Calculated properties

According to r²SCAN+rVV10, I4/mcm Zr2Si(101) on Cmcm Zr3AlN(021) has an ideal work of separation of 3.30 J/m², a shortest nearest-neighbor distance across the interface of 2.48 Å and a work function difference (Zr2Si minus Zr3AlN) of -0.73 eV.
According to r²SCAN with HSE06 band edges, a RhSn/4H-SiC (0001) Schottky junction (remark: this method failed its lab check) has an Ec − EF at the interface of 1.40 eV and an EF − Ev at the interface of 1.73 eV.
At the r²SCAN+rVV10 level, P2_1/m ZrTe3 (001) deposited on P6_3/mmc CaIn2P2 (10-10) shows a shortest nearest-neighbor distance across the interface of 2.93 Å and an interfacial dipole shift of 1.22 eV.
According to DFT (r2SCAN), a ZrNi2Si2/F-terminated diamond (100) Schottky junction has an interfacial energy per unit area (γ_int) of -1.99 J/m².
At the DFT (r2SCAN) level, Be0.5Hf0.5O0.91N0.39 on top of Si (remark: a learned potential made the glass; this method failed its lab check) shows an insulator density of 7.289 g/cc and an electronic dielectric constant of the gate insulator of 4.401.
At the DFT (r2SCAN) level, a FeB4/β-Ga2O3 (001) Schottky junction shows an interfacial energy per unit area (γ_int) of 2.01 J/m².
According to DFT (r2SCAN), HfO2 covered by crystalline Nb3TiC4, interfacial oxygen 7 nm⁻² (remark: a learned potential made the glass; this method failed its lab check) has an EWF of 4.068 eV.
At the r²SCAN+rVV10 with HSE06 band edges level, Fm-3m MgO(100) on P-4m2 InGaAs2(001) [zincblende (100)] shows a ΔEv (MgO relative to InGaAs2) of -3.21 eV and a ΔEc (MgO relative to InGaAs2) of 2.93 eV.
At the r²SCAN+rVV10 with HSE06 band edges level, the Zn (0001)/AlN (11−20) (wurtzite type) interface shows an Ec − EF at the interface of 2.66 eV.
According to r²SCAN+rVV10, F-43m AlAs (110) deposited on I-42d ZnGeAs2 (110) has a work of separation W_sep of 1.78 J/m², a distance between the closest film and substrate atoms of 2.42 Å and a potential step due to the interface dipole of -0.13 eV.
At the r²SCAN+rVV10 with HSE06 band edges level, the Pt3Sn (111)/WO3 (001) (monoclinic tungsten trioxide type) interface shows an Ec − EF at the interface of 0.35 eV.
At the DFT (r2SCAN) level, Al2O3 covered by crystalline Ti3Re, interfacial oxygen 7 nm⁻² (remark: a learned potential made the glass; this method failed its lab check) shows an EWF of 3.548 eV.
At the r²SCAN+rVV10 level, the Ti (10-10)/monolayer MoTe2 contact (remark: the sheet didn't stay whole) shows a work of separation without relaxation of 2.101 J/m², an interfacial spacing of 2.153 Å, a contact work function of 3.968 eV and an E_vac(with sheet) − E_vac(without sheet) of 0.376 eV.
According to DFT (r2SCAN), Fe in place of Ga or In at the interface of In0.5Ga0.5P on GaAs(001) (1.56×10¹⁴ per cm²) has a substitutional impurity energy on the indium site in the bulk region of In0.5Ga0.5P, referenced to the principal interface site of 0.04 eV and a substitutional impurity energy on the gallium site in the bulk region of In0.5Ga0.5P, referenced to the principal interface site of -0.02 eV.
At the r²SCAN+rVV10 with HSE06 band edges level, Cmcm Fe3Al2Si4(001) on P-3m1 HfS2(0001) (remark: this method failed a lab check: a barrier's change between two metals on one substrate) shows an Ec − EF at the interface of 0.23 eV and an EF − Ev at the interface of 1.61 eV.
At the HSE06+SOC level, Al0.375Ga0.625N/GaN on AlN(0001) shows a ΔEc (GaN relative to Al0.375Ga0.625N) of -0.449 eV, a calculated Eg(Al0.375Ga0.625N) of 4.133 eV and a calculated Eg(GaN) of 3.325 eV.